DFT results

Formula  Symmetry  Case  Theory  Remark  Result
indium antimony telluride (In3SbTe2)  No. 71  under an applied pressure of 1.5 GPa  r2SCAN  -  density of states within about 0.2 eV of the Fermi energy 0.268 states/eV per atom
PdNiSn4  No. 123  -  WC  -  density of states within about 0.2 eV of the Fermi energy 0.433 states/eV per atom
Sr2CaGaN3  No. 123  -  r2SCAN  -  a-axis lattice constant 3.752 angstrom; unit-cell parameter c 9.154 angstrom; density 4.214 g/cm^3; average nearest-neighbor distance 2.161 angstrom; min. Sr–1NN distance 2.395 angstrom; distance from Sr to its farthest first-shell neighbor 2.686 angstrom
MgCuAl  No. 189  -  PET-OMat-S (machine-learned potential)  -  volume 16 Å³/atom
VFeO3  R3  -  r2SCAN  -  density of states within about 0.2 eV of the Fermi energy 0.477 states/eV per atom; spin polarisation of the electronic states near the Fermi level 20.56 %; maximum local spin moment 3.897 μ_B
Au2In  Fd-3m  -  HSE06  without LO-TO splitting  highest optical phonon frequency at Γ 204 cm⁻¹
SrPbCu2As2  No. 164  -  r2SCAN  -  minimum optical phonon frequency ω_min at the Γ point (imaginary modes negative) 45.20 cm⁻¹
HSbS2  No. 12  -  LDA  -  theoretical band gap 1.1 eV
NaY2AgSe4  No. 10  uniaxial ε_[010] = -3%, ε⊥ = 0  PBEsol  -  E_strain 7.584 meV atom⁻¹; stress along the uniaxial loading direction (positive for tension) -3.514 GPa
ZrSn2Se6  No. 148  -  LDA  -  density of states within about 0.2 eV of the Fermi energy 0.203 states/eV per atom
LiYTe2  No. 166  -  PBEsol  -  formation energy from the elements -1.3 eV per atom
AlY2Sc  No. 123  -  r2SCAN  -  formation energy from the elements -0.2 eV per atom
Ti2PtNiGe2  No. 160  -  CAM-B3LYP  -  theoretical direct gap Eg,dir 4.177 eV
YInGa2N4  No. 82  under biaxial strain of -3.6% in the (001) plane, other dimensions fixed  DD-RSH-CAM  -  theoretical band gap 3.2 eV
Ca6ZrSe8  No. 225  under an applied pressure of 2 GPa  PBEsol  without LO-TO splitting  highest optical phonon frequency at Γ 273 cm⁻¹
Ta5Pt  No. 65  -  PBEsol  -  Debye temperature derived from elastic moduli 280.1 K